According to r²SCAN+SOC, NbRh3 (space group Pm-3m) has a density of states within about 0.2 eV of the Fermi energy of 0.525 states/eV per atom and a Fermi-surface average of v_F of 5.454 10⁵ m/s.
According to MACE-MPA-0 (machine-learned potential), Zn_{Li} in LiCd2GaSe4 (space group I-4) (on 1 of 4 sublattice sites) has a substitutional energy of 1.28 eV.
According to SevenNet-0+D3(BJ) (machine-learned potential), KCdFBr2 (space group P21/m) has a G_H of 3.97 GPa, a VRH Young's modulus of 10.94 GPa, a highest phonon frequency at q = 0 for the cell used in the calculation of 338.7 1/cm, a Hill-averaged Poisson ratio of 0.376, a longitudinal wave speed c_L in a polycrystal of 2.260 km/s and a polycrystalline transverse sound velocity of 1.008 km/s.
At the r²SCAN level, Te_{P} (4-fold site) in LiP (space group P21/c) (on 1 of 32 sublattice sites) shows a calculated widest DOS gap near the Fermi level E_F of 0.453 eV and a calculated energy gap between occupied and unoccupied states of 0.453 eV.
According to MACE-MPA-0 (machine-learned potential), Sb_{Mg} (12-fold site) in MgB7 (space group C2/m) (on 1 of 8 sublattice sites) has a substitutional energy of 4.98 eV.
At the r²SCAN+SOC level, Ta5Pt (space group Cmmm) shows a density of states within about 0.2 eV of the Fermi energy of 0.726 states/eV per atom.
At the r²SCAN+rVV10 level, Pd_{Ni} in VNi2Al (space group P4/mmm) (on 1 of 16 sublattice sites) shows a substitutional energy of -0.03 eV.
At the BEEF-vdW level, the (010) surface of V2Se3 (space group Cm) (film thickness 20.6 Å) shows a density of states within about 0.2 eV of the Fermi energy of 0.466 states/eV per atom, a spin polarization around the Fermi energy of 20.26 % and a largest atomic spin magnetic moment of 1.090 Bohr magnetons.